{"formula": "bare Ir(111)", "case": "band of the Ir-O stretch of O bonded to Ir and Mo (2 modes per cell) at the reacting site after the step MoO2Cl2 → MoO2Cl* + Cl*, 1.0 nm² cell", "xc": "r²SCAN+rVV10", "remark": "the product may have lower forms", "mean length of the bonds involved in the stretch [Å]": 2.120, "Cartesian IFC between the bonded atoms in the bond direction [eV/Å²]": 5.6}
{"formula": "(0001) surface of β-Si3N4 bearing 6.0 NH2 and 6.0 NH per square nanometer", "case": "band of the antisymmetric C-H stretch of CH3 bonded to C (4 modes per cell) at the reacting site before the step N-Hf(NH2)(NEtMe)2* + NH3 → N-Hf(NH2)2(NEtMe)* + HNEtMe (earlier: Hf(NEtMe)4 binds at N-H and loses NEtMe as HNEtMe, then NH3 replaces the grafted group's NEtMe with NH2, releasing HNEtMe), 1.5 nm² cell", "xc": "PBEsol", "mean length of the bonds involved in the stretch [Å]": 1.104}
{"formula": "amorphous InGaZnO4 with 6.9 OH per nm²", "case": "band of the O-H stretch of OH bonded to Ga and In (one mode per cell) at the reacting site before the step O-H* + WF6 → O-WF5* + HF, 1.2 nm² cell", "xc": "rev-vdW-DF2", "remark": "one small patch, and a learned potential made the glass", "mean length of the bonds involved in the stretch [Å]": 0.975}
{"formula": "OH-terminated α-cristobalite SiO2(101) with 4.9 single Si-OH groups per nm²", "case": "band of the Si-O stretch of O bonded to Ru and Si (mixed with the motion of the slab's own bonds; one mode per cell) at the reacting site after the step O-H* + Ru(EtCp)(dmpd) → O-Ru(dmpd)* + EtCpH (dmpd = 2,4-dimethylpentadienyl), 1.6 nm² cell", "xc": "rev-vdW-DF2", "remark": "the product may have lower forms", "mean length of the bonds involved in the stretch [Å]": 1.594}
{"formula": "adsorbate-free Ru(0001)", "case": "band of the antisymmetric Ru-C stretch of CH bonded to two C and two Ru (mixed with the antisymmetric Ru-C stretch of CH bonded to two C and Ru; one mode per cell) at the reacting site after the step RuCp2 → C10H9Ru* + H* (RuCp2 dissociates at a C-H bond of a ring), 1.0 nm² cell", "xc": "PBEsol", "remark": "the product may have lower forms", "mean length of the bonds involved in the stretch [Å]": 2.169}
{"formula": "adsorbate-free W(110)", "case": "band of the C-H stretch of CH bonded to two C and two W (mixed with the C-H stretch of CH bonded to two C and W; one mode per cell) at the reacting site after the step aniline → NHPh* + H* (aniline dissociates at a bond to H), 1.1 nm² cell", "xc": "PBEsol", "remark": "the product may have lower forms", "mean length of the bonds involved in the stretch [Å]": 1.107}
{"formula": "Si(100)-2×1 saturated with one OH and one H per dimer (OH groups aligned on one side of the row)", "case": "band of the Si-O stretch of OH bonded to Si (mixed with the bend of OH bonded to Si; one mode per cell) at the reacting site after the step O-H* + HfCl4 → O-HfCl3* + HCl, 1.2 nm² cell", "xc": "rev-vdW-DF2", "remark": "the product may have lower forms", "mean length of the bonds involved in the stretch [Å]": 1.683}
{"formula": "hydroxylated monoclinic HfO2(-111), with 2.3 terminal OH and 2.3 bridging OH per nm²", "case": "band of the C-H stretch of CH2 bonded to C and Ga (the lower in wavenumber of 2 such; one mode per cell) at the reacting site after the step O-H* + GaEt3 → O-GaEt2* + C2H6, 1.3 nm² cell", "xc": "PBEsol", "remark": "the product may have lower forms", "mean length of the bonds involved in the stretch [Å]": 1.113}
{"formula": "adsorbate-free Mo(110)", "case": "band of the C-O stretch of O bonded to C and two Mo (the 2nd highest in wavenumber of 3 such; one mode per cell) at the reacting site after the step Ru(dmbd)(CO)3 → Ru(dmbd)(CO)2* + CO* (dmbd = 2,3-dimethylbutadiene), 1.1 nm² cell", "xc": "rev-vdW-DF2", "remark": "the product may have lower forms", "mean length of the bonds involved in the stretch [Å]": 1.339}
{"formula": "surface-hydroxylated α-Al2O3(0001) with bridge-bonded OH at an areal density of 15.3 nm⁻²", "case": "band of the Al-O stretch of OH bonded to two Al (mixed with the bend of OH bonded to two Al; 2 modes per cell) at the reacting site after the step Ru(dmbd)(CO)3 → Ru(dmbd)(CO)2* + CO (dmbd = 2,3-dimethylbutadiene), 1.4 nm² cell", "xc": "PBEsol", "remark": "the product may have lower forms", "mean length of the bonds involved in the stretch [Å]": 1.826}